Calculated properties

LaCo<sub>2</sub>Zn (P6<sub>3</sub>/mmc)
functional: DFT-PBE
highest spin magnetic moment among all atomic sites: 1.020 Bohr magnetons

Sr3SbFeO6 (R-3c)
functional: PBE+U
highest spin magnetic moment among all atomic sites: 3.740 Bohr magnetons